Within DFT (r2SCAN), orthorhombic Mg14VZn (Amm2) is found to have a states at the Fermi level per eV per atom of its element (V 3d) of 0.73 and a states at the Fermi level per eV per atom of its element (Zn 3d) of 0.004. Fe2IrI8 (Cm) was studied in r2SCAN+U+rVV10, where its nearest neighbours (Fe–I) equals 2.51 Å and its nearest neighbours (Ir–I) equals 2.68 Å. Within DFT (r2SCAN), tetragonal Cu4TiTe4 (I-42m) is found to have an energy above hull of 0.0 meV/atom, a cohesive energy of 3.61 eV/atom, a density of 6.31 g/cm³ and a formation energy with spin-orbit coupling of -0.343 eV/atom. Within DFT (r2SCAN), orthorhombic YMgInSn (Pmmm) is found to have an absorption of a small sphere in water (400 to 700 nm) of 16 μm²/μm³ and an absorption of a small sphere in water (700 to 1350 nm) of 4.9 μm²/μm³. Within DFT (r2SCAN), rhombohedral YZrZn17 (R3m) is found to have a colour CIELAB (L*) of 80, a colour CIELAB (a*) of 2, a colour CIELAB (b*) of -4 and a colour CIELAB (C*) of 4. orthorhombic Ba2Zn2In (Immm) was studied in DFT (r2SCAN), where its quadrupole coupling size (Zn) equals 13.7 MHz, its highest NQR line (Zn) equals 3.68 MHz, its field gradient Vzz (In) equals 4.28 ×10²¹ V/m², its field gradient's asymmetry (In) equals 0.07, its quadrupole coupling size (In) equals 80.0 MHz and its highest NQR line (In) equals 13.3 MHz. hexagonal WMo2Te6 (P-6m2) was studied in r2SCAN+rVV10, where its field gradient Vzz (W) equals -19.9 ×10²¹ V/m², its field gradient's asymmetry (W) equals 0.00, its field gradient Vzz (Mo) equals -7.02 ×10²¹ V/m², its field gradient's asymmetry (Mo) equals 0.00, its quadrupole coupling size (Mo) equals 3.74 MHz and its highest NQR line (Mo) equals 1.12 MHz. Within DFT (r2SCAN), orthorhombic VPd5Cu4 (Pmma) is found to have a states at the Fermi level per eV per atom of its element (V 3d) of 1.51, a states at the Fermi level per eV per atom of its element (Pd 4d) of 0.28 and a states at the Fermi level per eV per atom of its element (Cu 3d) of 0.16. Within r2SCAN+rVV10, monoclinic CsRbSiTeS2 (C2/m) is found to have a calculated least direct gap of 2.56 eV and a calculated band gap with spin-orbit coupling of 2.31 eV. Within r2SCAN+rVV10, monoclinic Ge2SbSe3 (P21/m) is found to have an elastic constant (C44) of 13.3 GPa, an elastic constant (C55) of 19.4 GPa, an elastic constant (C66) of 18.7 GPa, an elastic constant (C15) of 0.1 GPa, an elastic constant (C25) of 1.8 GPa and an elastic constant (C35) of 5.4 GPa. Ag2CuMgF6 (P21/c) was studied in DFT (r2SCAN), where its formation energy equals -2.16 eV per atom. monoclinic Mg8IrBi2 (C2/m) was studied in DFT (r2SCAN), where its calculated band gap with spin-orbit coupling equals 0.00 eV.